SiF3* dissociation into SiF2* and F* on the Si-terminated C49-TiSi2(021) surface (a < c < b); RPBE//rev-vdW-DF2 (remark: not checked against measurements); reaction energy at infinite separation of the adsorbed species: 0.20 eV
Er:Hf0.5Zr0.5O2 in the antipolar Pbca phase, 18.8 cation% Er, with compensating V_O on 4.69% of O sites, relaxed lattice parameters and positions (zero stress), one Hf13Zr13Er6O61 SQS, no configurational averaging; HSE06 on r2SCAN+rVV10 geometries (remark: not checked against measurements; the antipolar phase is strongly distorted; a more distorted form of the stress-free antipolar phase is lower; 4f levels left out); calculated VBM–CBM gap (counting any defect levels): 5.4 eV
β-Si3N4(0001) with 6.0 NH2/nm² and 6.0 NH/nm², band of the wag of NH2 bonded to two Si (one mode per cell) at the reacting site after the step N-H* + MoF6 → N-MoF5* + HF, 1.5 nm² surface cell; DFT (PBEsol) (remark: not checked against measurements; the product may have lower forms; rough, from few k-points); in-plane IR intensity per cell (x + y): 230 km/mol
gas-phase reaction Ti(N(CH3)2)4 + Si(OH)(NH2)3 → Ti(OSi(NH2)3)(N(CH3)2)3 + HN(CH3)2, second reactant: a molecular model of a silanol on nitride; surface modeled: silicon nitride; ωB97X-D3(BJ); r_Ti–O (new bond in product 1): 1.84 Å; Mayer bond order between the newly bonded Ti and O atoms in the first product: 0.86; net atomic charge of Ti in the first product by Hirshfeld partitioning: 0.54 e; newly formed H–N bond distance in product 2: 1.01 Å; Mayer bond order of the new H-N bond in the second product: 0.98
ordered Hf0.5Zr0.5O2 in Pc, N_O-Va_O pair, polar orthorhombic phase, Hf and Zr in alternate (001) planes, charge +3, at a 3-fold site of O, C1 symmetry, local vibrational mode: the only one, mainly a stretch of O-N; r2SCAN meta-GGA (remark: may lie within the host's longitudinal optical band); proportion of the vibrational mode's kinetic energy localised on the nitrogen of the defect: 0.52; mode kinetic energy fraction on O at 1.51 Å from the defect's N: 0.39
amorphous Ga2O3, Ga atom (bonded to 6 O; to 5 O without the defect; 3.98 Å from the defect) at an O vacancy (charge +2; the missing O was bonded to 3 Ga; nearest metals Ga at 2.1 Å, Ga at 2.4 Å, Ga at 3.0 Å, Ga at 3.2 Å and Ga at 3.5 Å); HSE06 on r2SCAN geometries (remark: such values missed their lab check; a learned potential made the glass; the structure isn't a minimum in HSE06; includes a lasting rearrangement of the glass); nuclear quadrupole coupling constant C_Q of ⁷¹Ga: 18.2 MHz
H at an interstitial site in amorphous In-Ga-Zn oxide (In:Ga:Zn = 1:4:1 at. ratio), 174-atom cell, configuration 8; r2SCAN + transition-state theory (remark: a learned potential made the glass; the activation energy is too high, to judge by measurements); log10 of the effective defect diffusivity in cm²/s at 100 °C, Fermi level at the conduction band minimum, including trapping at charge -1: -19.7; log10 of the effective defect diffusivity in cm²/s at 200 °C, Fermi level at the conduction band minimum, including trapping at charge -1: -15.6; log10 of the effective defect diffusivity in cm²/s at 300 °C, Fermi level at the conduction band minimum, including trapping at charge -1: -12.9; log10 of the effective defect diffusivity in cm²/s at 400 °C, Fermi level at the conduction band minimum, including trapping at charge -1: -11.0
amorphous In-Zn-O with In:Zn = 1:1, O atom (bonded to 1 In and 3 Zn; 2.95 Å from the defect) at interstitial H (charge -1; as a hydroxyl; nearest metals In at 2.3 Å, In at 2.7 Å, Zn at 2.8 Å, In at 2.8 Å and Zn at 3.0 Å); r2SCAN meta-GGA (remark: such values missed their lab check; a learned potential made the glass; it may ionize in a larger cell; metals trap two of the electrons, and in HSE06 such forms are almost never as stable as charge +1; includes a lasting rearrangement of the glass); ¹⁷O C_Q: 1.40 MHz; EFG asymmetry parameter η: 0.57
gas-phase protolysis Pt(CH3)2(cod) + HCOOH → Pt(HCOO)(CH3)(cod) + CH4, cod: 1,5-cyclooctadiene; transition-state theory with Eckart tunneling on r2SCAN-D4//ωB97X-D3(BJ) (remark: the same calculation in ωB97M-V missed its lab check on rates); log10 rate constant (cm3 molecule-1 s-1, 100 °C, high-P limit): -23.1; log10 rate constant (cm3 molecule-1 s-1, 200 °C, high-P limit): -21.4; log10 rate constant (cm3 molecule-1 s-1, 300 °C, high-P limit): -20.2; log10 rate constant (cm3 molecule-1 s-1, 400 °C, high-P limit): -19.4
polar o-HfO2 (Pca2_1) with a cation sublattice that is 6.25% W and 3.12% vacant, the vacancies compensating the W, 0 GPa, one Hf29W2O64 quasirandom supercell, spatially uniform +P to −P switching, tetragonal pathway; r2SCAN+rVV10 (remark: the tetragonal structure is distorted); saddle-point volume per cation site: 33.16 Å^3; calculated VBM–CBM gap (at the transition state): 3.0 eV
the reaction CH2N* → HCN* + H* on Hf/N-terminated HfN(100); optB88-vdW//rev-vdW-DF2 (remark: not checked against measurements; the program warned about an electronic state); reaction energy at infinite separation of the adsorbed species: -0.23 eV
Zn(C2H5)F(ads) → ZnF(ads) + C2H5(ads) on Mo(110); RPBE//rev-vdW-DF2 (remark: this method puts whole depositions too far uphill); reaction energy at infinite separation of the adsorbed species: -0.87 eV
hydroxylated α-Al2O3(0001) (15.3 bridging OH/nm²), surface O atom (bonded to H, and to P of the adsorbate; donating an H bond to O; 2.2 Å above the adsorbate-free surface's top heavy atom) beside reacted PF5 (split into F4HOP (with OH from the slab, with no bond to the surface) and F (on Al)), adsorbed at an areal density of 0.73/nm²; HSE06 ΔSCF on r2SCAN+rVV10 geometries (remark: its lab check passed, but had no case like this; other products may be lower); O 1s XPS binding energy referred to the vacuum level of the surface before adsorption and calibrated to a single measured peak: 537.82 eV; O 1s chemical shift referenced to the substrate's own O 1s line: 3.67 eV
clean Ru(0001) surface, reaction Hf(NO3)4 → HfN4O12* (with its ring open) at a full inhibitor layer of butanethiol (bound by BuSH → C4H9S* + ½ H2; 5.7 per nm²), 1.57 nm² periodic slab, gas held at 10 Pa; transition-state theory on optB88-vdW//r2SCAN+rVV10 (remark: not checked against measurements; an unconfirmed saddle; the adsorbed precursor is ionized, so this holds only at about one per cell; the inhibitors move aside, over an unknown barrier; with estimated vibrations); Arrhenius activation energy of the reaction from the adsorbed state at 250 °C: 2.65 eV; log10(k/s⁻¹) from the adsorbed state at 250 °C: -13.6
Ir in Fm-3m, Cl migration by the interstitial mechanism, at the highest saddle for diffusion in three dimensions, Cl next to 7 Ir; r2SCAN meta-GGA; closest Cl-Ir contact: 2.06 Å; Cl offset from the nearest ideal Ir position: 1.60 Å; chlorine hopping distance: 1.67 Å
amorphous In-Ga-Zn oxide (In:Ga:Zn = 1:1:2), H atom (neighbours Zn at 1.65 Å (which has 3 O), In at 1.90 Å (4 O); nearest O at 2.77 and 2.78 Å) at an O vacancy holding one H (charge +1; as H on metal; the missing O was bonded to 1 In and 3 Zn; nearest metals Zn at 1.8 Å, In at 2.1 Å, Zn at 2.3 Å, Zn at 2.5 Å and Zn at 3.6 Å); LAK on r2SCAN geometries (remark: such values missed their lab check, which had only other elements; a learned potential made the glass); ²H quadrupole coupling constant C_Q: 0.056 MHz; EFG asymmetry parameter η: 0.50
SiGe (F-43m) with Sb on 3.12% of the Ge sites (7.3×10²⁰ cm⁻³), ordered alloy, periodic array of neutral dopants, at the undoped r2SCAN lattice; r2SCAN meta-GGA (remark: not checked against measurements); change in the Fermi level's height above the CBM on including SOC (rigid bands of the undoped host filled with as many electrons): 0.000 eV
Ti(CH3C(CH2)CH3)F3(ads) on Al3Ti(110) (Al termination); rev-vdW-DF2; shortest Ti_ads–Ti_surf distance: 2.65 Å; d(Ti_ads–Al_surf), shortest: 2.73 Å; d(C_ads–Al_surf), shortest: 2.11 Å; d(F_ads–Al_surf), shortest: 1.85 Å; d(Ti–C) in the adsorbate: 2.37 Å; largest C-C bond length inside the adsorbate: 1.55 Å
O-vacancy defect near the interface of an amorphous ZrO2 film on amorphous Al2O3, a-Al2O3 side, 2.0 Å from interface 2, local coordination 3 Al + 1 Zr; r2SCAN meta-GGA (remark: one site in one model; includes a wider rearrangement of the stack; not converged with the cell's size; a lower structure may be missing; the same calculation in HSE06 missed its lab check); disproportionation energy U_eff for 2 D^q → D^(q+1) + D^(q−1), q = +1: -1.06 eV
freestanding HfO2 membrane with (101) faces and 5 cation layers, derived from the tetragonal P42/nmc polymorph, orientation given for a 3.6 × 3.6 × 5.2 Å bulk cell, each surface carrying 1 adsorbed H2O per 45 Å²; r2SCAN+rVV10 (remark: this method missed its lab check); surface energy σ (mean of both faces, relative to the crystal and free H2O at 0 K): 0.9 J m-2; reaction energy per H2O taken up by the bare film (negative if exothermic): -1.881 eV
α-AlF3 in R-3c, Zr_Al; r2SCAN with HSE06 band edges (remark: less sure for a partly filled d or f shell; the host's gap may be too narrow; this method missed its lab check); charge-state transition level (+/0) referenced to the VBM: 7.57 eV; charge-state transition level (+/0) under the CBM: 2.95 eV; charge-state transition level (0/-) referenced to the VBM: 9.35 eV; charge-state transition level (0/-) under the CBM: 1.16 eV
4H-polytype SiC, (0001) surface with bilayer steps, remaining dangling bonds terminated by H, reaction SiCl3CH3(g) → SiCl2CH3* + Cl* (dissociative adsorption; SiCl2CH3 goes to the C atom and Cl to the Si atom) at an atom of a step's edge and the lower terrace's nearest (bare C and bare Si), 2.62 nm² supercell; HSE06-D3(BJ)//r2SCAN+rVV10 (remark: not checked against measurements); energy of adsorption before reaction, with negative values for bound states: -0.87 eV; energy change on going from the separated reactants to the product: -2.79 eV
orthorhombic Hf0.5Zr0.5O2(100) slab supported on non-crystalline SiO2, O vacancy (charge +2; 2.1 Å into the amorphous SiO2 from the interface; nearest its centre are Si at 2.1 Å, Si at 2.1 Å and O at 2.2 Å) in a stack; PBEsol on HSE06 geometries (remark: atoms' shifts narrowly missed their lab check; one small model of the interface; the alloy is an ordered stand-in; includes a wider rearrangement of the stack); initial-state O 1s core-electron binding energy shift (ΔCEBE) induced by the defect on one atom lying 2.5 Å from its centre, the higher in value of 2 classes at that radius: 2.11 eV; initial-state O 1s binding energy shift due to the defect, for a single atom 2.9 Å from the defect centre: 2.04 eV; initial-state O 1s binding energy shift due to the defect, for a single atom 3.7 Å from the defect centre: 0.39 eV; initial-state Zr 3d binding energy shift due to the defect, for a single atom 3.8 Å from the defect centre: 0.65 eV; initial-state Si 2p binding energy shift due to the defect, for a single atom 4.0 Å from the defect centre: 1.24 eV; initial-state Si 2p binding energy shift due to the defect, for a single atom 4.1 Å from the defect centre: 1.09 eV
H-covered Si(001)-2×1, reaction SiHCl3(g) + H* → SiHCl2* + HCl(g) (exchange with a surface group; the two bonds swap partners) at a surface Si atom, 2.36 nm² cell; HSE06-D3(BJ)//r2SCAN+rVV10 (remark: not checked against measurements); energy barrier measured from the adsorbed state: 1.91 eV; TS energy vs. separated reactants: 1.46 eV; E_b,rev referenced to the adsorbed products: 1.31 eV; maximum uphill energy along the full pathway through desorption, from any state to any later one: 1.91 eV
Ta in Im-3m, in shear on (112) along [-1-11], other stresses relaxed; RPBE; true shear stress at a shear strain of 1.4%: 0.73 GPa; true shear stress at a shear strain of 3.5%: 1.84 GPa; true shear stress at a shear strain of 7%: 3.58 GPa; true shear stress at a shear strain of 10.5%: 4.90 GPa; true shear stress at a shear strain of 14%: 5.59 GPa
bare W(100), one impact of a neutral 15 eV He atom, incident along the normal, on a line that passes 0.53 Å from W at the top and 1.73 Å from W 1.5 Å below the top, slab at 0 K, depths below the host's highest atom, negative above it; r2SCAN molecular dynamics (remark: one trajectory, not a mean); potential energy gained by the system at time 0.5 fs: 0.02 eV; potential energy gained by the system at time 2.9 fs: 0.09 eV; potential energy gained by the system at time 5.3 fs: 0.24 eV; potential energy gained by the system at time 7.8 fs: 1.34 eV; potential energy gained by the system at time 10.5 fs: 12.10 eV; potential energy gained by the system at time 11.5 fs: 10.44 eV
lone Cu adatom at a step of Al(100) whose edge runs along a close-packed row; DFT (PBEsol) (remark: the same calculation in r2SCAN+rVV10 missed its lab check on metal adatoms); adsorption energy at the step foot, relative to the free atom (negative = bound): -4.051 eV
reaction W(N(CH3)2)2* → W(CH3NCH2)(N(CH3)2)* + H* on Si-terminated tetragonal WSi2(112); rev-vdW-DF2 (remark: this method missed its lab check); E_a from the adsorbed reactant: 0.86 eV
SiHCl2* dissociation to SiHCl* + Cl* over Si-terminated HfSi(210) (lattice constants b < c < a); r2SCAN+rVV10//rev-vdW-DF2 (remark: the same calculation in rev-vdW-DF2 missed its lab check); E_a from the adsorbed reactant: 0.16 eV
Ir4Si5 in P21/m, r2SCAN structure, axes b < a < c; PBEsol + Boltzmann transport with a constant mean free path (remark: the same calculation in r2SCAN missed its lab check; so anisotropic that a polycrystal's value can lie far from the mean); apparent charge-carrier density from the modulus of the mean Hall constant at 295 K: 1.81 ×10²² cm⁻³; μ_Hall/ℓ (T = 295 K, MFP ℓ in nm): 1.20 cm²/(V s)
gas-phase dissociative ionization e⁻ + Zr(NMe2)2 → Zr(NMe2) + NMe2⁺ + 2 e⁻; PBE0-D3(BJ)//ωB97X-D3(BJ) (remark: not checked against measurements; a ground state's spin is unsure; the ion is taken intact, though it has a lower isomer); thermochemical threshold E_th(0 K): 12.55 eV
L21 Cu2ZrAl; r2SCAN meta-GGA (remark: not checked against measurements); area fraction of open FS sheets: 100 %